Q: What does PBE0-D3(BJ)//ωB97X-D3(BJ) give for the P(SiH3) + H channel of gas-phase PH(SiH3) dissociation (remark: not checked against measurements)?
A: The bond dissociation energy at 0 K is 3.17 eV.

Task: estimate the HSE06 ΔSCF on r2SCAN+rVV10 geometries result for a surface Al atom (bonded to 5 O, and to N of the adsorbate; 2.0 Å below the adsorbate-free surface's top heavy atom) beside intact adsorbed aniline on amorphous Al2O3 with 7.2 OH per nm² (coverage 0.90 per nm²) (remark: one small patch, and a learned potential made the glass; the surface is metastable, as it has a lower form).
Answer: core-level Al 2p3/2 binding-energy shift (relative to the substrate's own line) 0.57 eV

Task: estimate the RPBE//rev-vdW-DF2 result for the reaction Ru(EtCp)(dmpd)* → Ru(EtCp)* + dmpd* on Ru(0001) precovered with 1.3 dmpd per nm² (1.59 nm² cell, dmpd: 2,4-dimethylpentadienyl) (remark: only an estimate, as no saddle converged; the reactant is unbound in this method, so this means little).
Answer: activation barrier from the adsorbed reactant 2.14 eV

Q: What does B2GP-PLYP-D3(BJ)//ωB97X-D3(BJ) give for the gas-phase dissociative ionization e⁻ + CoCl2(PMe3) → CoCl(PMe3) + Cl⁺ + 2 e⁻ (remark: not checked against measurements)?
A: The thermochemical threshold energy at 0 K is 16.06 eV.

Task: estimate the r²SCAN result for an O atom (bonded to 1 In, 1 Ga and 1 Zn; 2.76 Å from the defect) at an O vacancy (charge 0; the missing O was bonded to 3 In; nearest metals In at 1.8 Å, In at 2.0 Å, In at 2.6 Å, Ga at 3.4 Å and Ga at 4.0 Å) in amorphous multicomponent oxide with In, Ga and Zn cations in a mole ratio of 1:2:1 (remark: such values missed their lab check; a learned potential made the glass; includes a lasting rearrangement of the glass).
Answer: quadrupole coupling C_Q of ¹⁷O 6.12 MHz and field-gradient asymmetry η 0.29

Q: What does r2SCAN ΔSCF on r2SCAN+rVV10 geometries give for an O atom (in C6H15O3Si; bonded to C and Si; one of 2 alike) of reacted Si(OEt)4 (split into C6H15O3Si (on Mo and O) and C2H5O (on Mo)) on Mo(110) slab with a p(2×1) array of O adatoms in threefold-coordinated hollows (½ monolayer) (coverage 0.89 × 10¹⁴ cm⁻²) (remark: its lab check passed, but had no case like this; other products may be lower; the hole is probably overscreened in this small cell)?
A: The core-level O 1s binding energy (from the Fermi level, calibrated to one measured line) is 532.56 eV.

Q: What does r²SCAN give for the 24 In atoms in amorphous InGaZnO4 of low density (4.75 g/cm³) (defect-free, quenched sample 4) (remark: not checked against measurements; a learned potential made the glass)?
A: The mean initial-state In 1s binding-energy shift (of the 4 bonded to 4 O, relative to the mean of all) is 0.07 eV and the mean initial-state In 1s binding-energy shift (of the 19 bonded to 5 O, relative to the mean of all) is -0.04 eV.

Task: estimate the rev-vdW-DF2 result for *CH3C(O)2CHC(CH2)O + *O → *CH3C(O)2CC(CH2)O + *OH on Rh(211) (remark: not checked against measurements).
Answer: reaction energy (each species adsorbed separately) -0.10 eV

Task: estimate the r2SCAN ΔSCF on r2SCAN+rVV10 geometries result for a surface Co atom (bonded to 7 Si, and to I of the adsorbate; 0.5 Å below the adsorbate-free surface's top heavy atom) beside reacted HI (split into I (on Co and Si) and H (on Co)) on clean CoSi2(111) with the surface stacking sequence Si/Co/Si (coverage 0.91 × 10¹⁴ cm⁻²) (remark: its lab check passed, but had no case like this; other products may be lower).
Answer: core-level Co 2p3/2 binding-energy shift (relative to the substrate's own line) -0.28 eV, initial-state part of the Co 2p3/2 shift (relative to the substrate's own line) -0.15 eV and final-state (screening) part of the Co 2p3/2 shift (relative to the substrate's own line) -0.13 eV

Task: estimate the HISS result for a single oxygen vacancy near the interface between (100)-oriented orthorhombic Hf0.5Zr0.5O2 and the amorphous Al2O3 beneath it (0.0 Å into the amorphous Al2O3 from interface 1, total charge +1, reaction: H in the O vacancy → the vacancy + H on a nearby anion) (remark: one path at one site in one model; not checked against measurements).
Answer: forward barrier 3.00 eV

Task: estimate the scalar-relativistic MP2 result for the Cl + W system (two neutral atoms in free space) (lowest electronic state found, head-on collision, vs. center-of-mass energy) (remark: not checked against measurements; lacks spin-orbit coupling, which matters here).
Answer: distance of closest approach (at 1 eV) 1.719 Å, distance of closest approach (at 3 eV) 1.653 Å, distance of closest approach (at 10 eV) 1.512 Å, distance of closest approach (at 30 eV) 1.314 Å and distance of closest approach (at 100 eV) 1.057 Å

Q: What does transition-state theory on optB88-vdW//r2SCAN+rVV10 give for the reaction [C2H4S2]H* + MoO2Cl2 → [C2H4S2]MoO2Cl* + HCl at a full inhibitor layer of 1,2-ethanedithiol (bound by ethanedithiol + NH2* → C2H5S2* + NH3; 3.4 per nm²) on amorphous Si3N4 with surface densities of 4.3 NH2 and 4.3 NH per nm² (supercell area 1.16 nm², p_gas = 10 Pa) (remark: not checked against measurements; its edge-sharing tetrahedra may be unusually reactive; one patch of a glass that a learned potential made; the reference layer relaxed to a lower form; the slab has a lower form; with estimated vibrations)?
A: The Arrhenius activation energy of the reaction from the adsorbed state (400 °C) is 0.87 eV, the log10 of the rate constant of the reaction from the adsorbed state in s⁻¹ (400 °C) is 6.7, the log10 of the reverse rate constant in s⁻¹ (400 °C) is 8.3 and the log10 of the reaction probability per collision (400 °C) is -6.3.